1. amorphous multicomponent oxide with In, Ga and Zn cations in a mole ratio of 2:1:2, O atom (bonded to 1 In, 1 Ga and 2 Zn; to 1 Ga and 2 Zn without the defect; 2.80 Å from the defect) at interstitial H (charge -1; as a hydroxyl; nearest metals Zn at 2.4 Å, In at 2.5 Å, Zn at 2.7 Å, Zn at 2.7 Å and In at 2.9 Å): r2SCAN meta-GGA (remark: not checked against measurements; a learned potential made the glass; metals trap two of the electrons, and in HSE06 such forms are almost never as stable as charge +1; includes a lasting rearrangement of the glass; without the cell's charged background, about 0.2 eV higher per unit of positive charge; with the core hole its sign may differ) initial-state O 1s core-level shift (CLS) from the mean O binding energy in the defect-free film 0.26 eV, ΔEB(O 1s, initial state) with respect to the same site in the defect-free cell 0.65 eV
2. SrPdIn in Pnma, no. 62, r2SCAN-relaxed structure, b < a < c: r²SCAN with spin–orbit coupling ballistic-limit conductance per cross-sectional area, current crossing the (111) plane 0.456 ×10¹⁵ S/m²
3. polar orthorhombic Hf0.5Zr0.5O2 (space group 29) with cation-site Y at 6.25% and compensating O vacancies on 1.56% of the O sublattice, (111) film with εxx = εyy = -1% in the film plane, one quasirandom Hf15Zr15Y2O63 supercell, monodomain, index 1 for the long axis, index 3 for the polarization direction relative to fluorite: DFT (PBEsol) (remark: not checked against measurements) elastic modulus C44 82 GPa, elastic modulus C55 81 GPa, elastic modulus C66 116 GPa
4. H-terminated Si(001)-(2×1) except at the reaction site, reaction AsH2* + H* → AsH* + H2(g) (elimination from an adsorbed fragment; the group's H leaves with the other site's H, and its As atom bonds to that site) at the two atoms of one dimer (Si-AsH2 and Si-H), cell cross-section 2.36 nm² parallel to the surface: rev-vdW-DF2//r²SCAN+rVV10 (remark: not checked against measurements) net reaction energy to the desorbed, separated products 0.85 eV, pre-desorption reaction energy (to adsorbed products) 0.79 eV, energy required to desorb the gaseous product 0.06 eV
5. single Ni atom adsorbed on bare Ge(100) in the p(2×2) asymmetric-dimer reconstruction, including reactive configurations with the surface: r²SCAN+rVV10 (remark: this method missed its lab check; an atom lies within the surface; it reacts with the surface, and a lower structure may well be missing) Eb = E_slab + E_atom − E_slab+atom 3.95 eV
6. WC-type tantalum nitride, Mo_Ta: DFT (PBEsol) (remark: a doubtful electronic state; not checked against measurements) change in defect formation energy at -1.5% volumetric strain under hydrostatic deformation -60 meV, change in defect formation energy at +1.5% volumetric strain under hydrostatic deformation 57 meV, E_f(ε) − E_f(0) for biaxial strain ε = -2% in the (001) plane -106 meV, E_f(ε) − E_f(0) for biaxial strain ε = +2% in the (001) plane 79 meV, formation energy relative to the unstrained crystal at -1% strain under [100] uniaxial stress -14 meV, formation energy relative to the unstrained crystal at +1% strain under [100] uniaxial stress 20 meV
7. hafnium oxide in Pca21, no. 29, H_i, charge 0, spin 1/2, about C1 symmetry, nucleus: Hf with 7 O at 2.08 to 2.25 Å and 1 H at 2.54 Å, 2.54 Å from the atom with the most spin: DD-PBE0 on HSE06 geometries (remark: hardly checked against measurements for such a metal; this charge is never the stable one; the electron may be partly the host's own; the orbital term is left out, and may be large; the isotropic part lacks core polarization) isotropic component of the ¹⁷⁷Hf hyperfine tensor 12.2 MHz, ¹⁷⁷Hf anisotropic hyperfine parameter b (A∥ = a + 2b) 9.70 MHz
8. amorphous multicomponent oxide with In, Ga and Zn cations in a mole ratio of 1:1:2, O atom (bonded to 2 In and 2 Zn; 2.63 Å from the defect) at an O vacancy (charge +2; the missing O was bonded to 3 In and 1 Zn; nearest metals In at 2.1 Å, In at 2.2 Å, Zn at 2.4 Å, In at 2.8 Å and Zn at 3.5 Å): r2SCAN meta-GGA (remark: such values missed their lab check; a learned potential made the glass; includes a lasting rearrangement of the glass) oxygen-17 quadrupolar coupling C_Q -3.34 MHz, asymmetry parameter of the nuclear quadrupole interaction 0.57
9. the gas-phase ion-pair formation e⁻ + Pt(CO)2(CNMe) → Pt(CO)2⁺ + CNMe⁻ (as loosely held pieces) + e⁻, CNMe: methyl isocyanide: PBE0-D3(BJ)//ωB97X-D3(BJ) (remark: not checked against measurements) thermochemical reaction threshold ΔE(0 K) 10.64 eV
10. rhodium aluminide in Pm-3m, no. 221, freestanding 1.05 nm thick membrane with (110) surface orientation, made, 5 atomic layers thick, top surface covered by an ordered oxygen overlayer at 8 atoms nm⁻²: PBEsol on rescaled r²SCAN geometries (remark: not checked against measurements) E_ads per O atom (vs. ½ O2, negative = exothermic, ZPE excluded) -3.05 eV
11. gas-phase reaction Al(CH2CHCH2)Cl2 → Al(CH2CHCH)Cl + HCl: optB88-vdW//PBE0-D3(BJ) (remark: the same calculation in ωB97M-V missed its lab check on main-group barriers; the saddle lies below the separated products) ΔH‡(298 K), single step 211.0 kJ mol⁻¹
12. free-standing α-Al2O3(10-10) thin film (corundum, R-3c, 12 cation layers), orientation given for a 4.8 × 4.8 × 13.0 Å bulk cell, each surface with 3 NH in place of 3 O per 62 Å²: r²SCAN+rVV10 (remark: not checked against measurements) surface stress f along the 4.75 Å cell axis (f > 0 for tension) 3.13 N/m, transverse surface stress (90° to the 4.75 Å cell axis, tensile > 0) 2.64 N/m, absolute in-plane shear surface stress parallel to the 4.75 Å cell edge 0.27 N/m
13. gas-phase insertion reaction of SiH2 with TiI4 giving Ti(SiH2I)I3: PBE0-D3(BJ) on a saddle from the learned potential OrbMol-v2 (remark: not checked against measurements; DFT didn't confirm this saddle) Eel(TS) − Eel(separated reactants) for singlet step 2 of 2 -192.4 kJ mol⁻¹
14. atomic iodine adsorbed as a layer on Al/Ni-terminated NiAl(110), 0.94 nm² of surface per periodic cell: r²SCAN+rVV10//rev-vdW-DF2 (remark: not checked against measurements) adsorbate formation energy averaged over the layer, 7.5 nm⁻², with the chemical potential set by I2(g) -1.53 eV, adsorbate formation energy averaged over the layer, 8.5 nm⁻², with the chemical potential set by I2(g) -1.40 eV
15. GaN:Sc (25 cat%), layered hexagonal structure with the layers fixed flat, in-plane lattice fixed to that of wurtzite (0001) at 0% biaxial strain, one Ga36Sc12N48 special quasirandom structure: DFT (PBEsol) (remark: not checked against measurements) energy referenced to the wurtzite film 362.9 meV per formula unit
16. wurtzite AlN with 8.33% La on the cation sublattice, the La atoms occupying only every other basal plane, fully relaxed Al44La4N48 supercell, single-domain: HSE06 hybrid DFT (remark: not checked against measurements) elastic modulus C11 339 GPa, elastic modulus C12 133 GPa, elastic modulus C13 105 GPa, elastic modulus C33 359 GPa, elastic modulus C44 95 GPa
17. a free-standing (001) film of 6 cation layers cut from α-PbO2-type (Pbcn) SnO2, indexed on a 4.7 × 5.7 × 5.2 Å cell, bare: one-shot HSE06 on r²SCAN+rVV10 orbitals and geometries (remark: not checked against measurements) surface formation energy (mean of both faces) 1.6 J/m2, excess energy over the rutile-type (P42/mnm) bulk crystal 514.7 meV per cation, excess energy of the underlying bulk polymorph over bulk rutile (P42/mnm) 59.5 meV per cation
18. gaseous AlBr3(C2H4), name: tribromo(ethylene)aluminium: PBE0-D3(BJ)//ωB97X-D3(BJ) (remark: not checked against measurements) vertical ionization energy 9.83 eV, ionization energy (adiabatic) 9.46 eV, vertical electron affinity EA_v 0.30 eV, adiabatic electron affinity (AEA) 2.07 eV, anion vertical detachment energy 3.27 eV
19. α-AlF3(01-12) carrying one AlF3 adspecies, ligand transfer F* + SiHCl(CH3)2 → Cl* + SiHF(CH3)2, which hands Cl to the added Al atom (originally bonded to 5 F), simulation cell with a 1.92 nm² cross-section parallel to the surface: ωB97M-V//r²SCAN+rVV10 (remark: r2SCAN+rVV10 missed its lab check on barriers) intrinsic barrier from the adsorbed state 1.32 eV, relative energy of the transition state, with the separated reactants as zero 0.27 eV, reverse activation energy from the adsorbed products 0.45 eV
20. gas-phase dissociative electron attachment e⁻ + MoCl2(NMe2) → MoCl(NMe2) + Cl⁻: ωB97M-V//ωB97X-D3(BJ) (remark: not checked against measurements) thermochemical reaction threshold ΔE(0 K) 0.75 eV
21. 4H-silicon carbide, N_C–B_Si pair, 4H polytype, charge 0, on the Si site with 4 C at 1.89 to 1.90 Å and the C site with 4 Si at 1.88 to 1.90 Å, atom: B with 3 C at 1.66 Å, part of the defect: r²SCAN ΔSCF (remark: such values missed their lab check, which had only other elements) B 1s core-level binding energy shift relative to substitutional B on the Si site in charge state -1 1.13 eV, initial-state term of ΔEB(B 1s) (reference: B on the Si site, defect charge -1) 1.00 eV, final-state screening term in ΔEB(B 1s) relative to B_Si(q = -1) 0.13 eV
22. amorphous multicomponent oxide with In, Ga and Zn cations in a mole ratio of 1:3:6, O atom (bonded to 1 Ga and 3 Zn; 3.21 Å from the defect) at interstitial H (charge -1; as H on metal; nearest metals Zn at 1.7 Å, Zn at 1.7 Å, Ga at 2.6 Å, Zn at 2.7 Å and Ga at 3.0 Å): LAK on r²SCAN geometries (remark: such values missed their lab check; a learned potential made the glass; usually not the lowest form at this charge) oxygen-17 quadrupolar coupling C_Q 2.43 MHz
23. YRuSi in Pnma, no. 62, r2SCAN-relaxed structure, b < a < c: PBEsol + Boltzmann transport with a constant mean free path (remark: the same calculation in r2SCAN missed its lab check; so anisotropic that a polycrystal's value can lie far from the mean) initial slope dρ_H/dB of the ordinary Hall resistivity for B ∥ a at 295 K (negative if electron-like) 3.79 ×10⁻¹⁰ m³/C, weak-field ordinary Hall coefficient at 295 K with the magnetic field along the b axis 7.99 ×10⁻¹⁰ m³/C, ordinary Hall coefficient R0 in the low-field limit (T = 295 K, H ∥ c, negative for electrons) 5.52 ×10⁻¹⁰ m³/C, direction-averaged ordinary low-field Hall coefficient RH at 295 K (negative for electrons) 5.77 ×10⁻¹⁰ m³/C
24. HfSiO4 in I41/amd, vacancy of Hf next to a vacancy of O, charge -3, spin 1/2, about Cs symmetry, nucleus: O with 1 Si at 1.63 Å and 2 Hf at 2.19 to 2.28 Å, 1.63 Å from the atom with the most spin: DD-PBE0 on HSE06 geometries (remark: the sign means little, as η is near 1) ¹⁷O quadrupole coupling constant 3.34 MHz